DFT results

Calculations on CrRh6Cu [P4/mmm] with r2SCAN meta-GGA yield an average volume of chromium atoms by Bader partitioning of 9.3 Å3, an average volume of rhodium atoms by Bader partitioning of 14.6 Å3 and an average volume of copper atoms by Bader partitioning of 10.5 Å3.

Calculations on LiTi8O16 [P1] with r2SCAN+U yield an average volume of lithium atoms by Bader partitioning of 2.6 Å3, an average volume of titanium atoms by Bader partitioning of 7.0 Å3 and an average volume of oxygen atoms by Bader partitioning of 12.8 Å3.

Calculations on C6H13N3O2S [P-1] with r2SCAN+rVV10 yield an average volume of carbon atoms by Bader partitioning of 8.4 Å3, an average volume of hydrogen atoms by Bader partitioning of 5.6 Å3, an average volume of oxygen atoms by Bader partitioning of 17.8 Å3, an average volume of nitrogen atoms by Bader partitioning of 14.3 Å3 and an average volume of sulfur atoms by Bader partitioning of 15.0 Å3.

With r2SCAN meta-GGA, we obtain for Ca2Ru3RhSi4 [P-4m2] an average volume of calcium atoms by Bader partitioning of 12.8 Å3, an average volume of ruthenium atoms by Bader partitioning of 20.5 Å3, an average volume of rhodium atoms by Bader partitioning of 20.5 Å3 and an average volume of silicon atoms by Bader partitioning of 15.1 Å3.

With r2SCAN meta-GGA, we obtain for CsNa2SbO4 [I-42m] an average volume of cesium atoms by Bader partitioning of 33.3 Å3, an average volume of sodium atoms by Bader partitioning of 9.7 Å3, an average volume of antimony atoms by Bader partitioning of 13.6 Å3 and an average volume of oxygen atoms by Bader partitioning of 19.8 Å3.

With r2SCAN meta-GGA, we obtain for Mg3Cu2Ga4 [C2/m] an average volume of magnesium atoms by Bader partitioning of 6.3 Å3, an average volume of copper atoms by Bader partitioning of 20.7 Å3 and an average volume of gallium atoms by Bader partitioning of 22.7 Å3.

Calculations on CsRaP [Pnma] with r2SCAN+rVV10 yield an average volume of cesium atoms by Bader partitioning of 39.7 Å3, an average volume of radium atoms by Bader partitioning of 34.8 Å3 and an average volume of phosphorus atoms by Bader partitioning of 46.0 Å3.

With r2SCAN+rVV10, we obtain for AgSn2Se4 [Fd-3m] an average volume of silver atoms by Bader partitioning of 23.6 Å3, an average volume of tin atoms by Bader partitioning of 18.6 Å3 and an average volume of selenium atoms by Bader partitioning of 30.8 Å3.